When BaCe2CuSe5 (space group I4/mcm) is calculated with r2SCAN+rVV10, the n(Ba 5p) per atom summed over filled states is 6.0, the barium 5p band centre (filled states only, valence band top at zero) is -13.02 eV, the n(Ce 5d) per atom summed over filled states is 2.0, the n(Ce 4f) per atom summed over filled states is 1.1, the cerium 4f band centre (filled states only, valence band top at zero) is -0.66 eV and the n(Cu 3d) per atom summed over filled states is 9.7.

When Mn3SiS2F6 (space group C2) is calculated with r2SCAN+U, the n(F 2p) per atom summed over filled states is 5.7 and the fluorine 2p band centre (filled states only, valence band top at zero) is -5.53 eV.

We ran r2SCAN+U+rVV10 on Mo2SbO8 (space group C2/m) and found that its n(O 2p) per atom summed over filled states is 4.8 and its oxygen 2p band centre (filled states only, valence band top at zero) is -4.78 eV.

When K5Ce2(SO4)6·H2O (space group Cc) is calculated with r2SCAN+U, the n(Ce 4f) per atom summed over filled states is 0.9 and the centroid of the occupied Ce 4f PDOS (E_F = 0) is -1.03 eV.

We ran DFT (r2SCAN) on CoPt5 (space group C2/m) and found that its n(Co 3d) per atom summed over filled states is 7.5, its centroid of the occupied Co 3d PDOS (E_F = 0) is -2.78 eV and its centroid of the occupied Pt 5d PDOS (E_F = 0) is -3.51 eV.

When Tl2AgU2S6 (space group C2/m) is calculated with r2SCAN+rVV10, the n(Tl 6s) per atom summed over filled states is 1.9, the centroid of the occupied Tl 6s PDOS (E_F = 0) is -4.82 eV, the n(Tl 6p) per atom summed over filled states is 0.9, the n(Ag 4d) per atom summed over filled states is 9.8, the centroid of the occupied Ag 4d PDOS (E_F = 0) is -3.68 eV and the n(U 6d) per atom summed over filled states is 2.5.

We ran r2SCAN+U on KNiCoF6 (space group C2) and found that its n(K 3p) per atom summed over filled states is 6.0, its potassium 3p band centre (filled states only, valence band top at zero) is -9.96 eV, its n(Ni 3d) per atom summed over filled states is 8.1, its nickel 3d band centre (filled states only, valence band top at zero) is -1.39 eV, its n(Co 3d) per atom summed over filled states is 6.6 and its cobalt 3d band centre (filled states only, valence band top at zero) is -4.74 eV.

When Li2ScTiS4 (space group P2/m) is calculated with DFT (r2SCAN), the n(Sc 3d) per atom summed over filled states is 1.7, the n(Ti 3d) per atom summed over filled states is 2.6, the centroid of the occupied Ti 3d PDOS (E_F = 0) is -2.97 eV, the n(S 3p) per atom summed over filled states is 4.9 and the centroid of the occupied S 3p PDOS (E_F = 0) is -3.79 eV.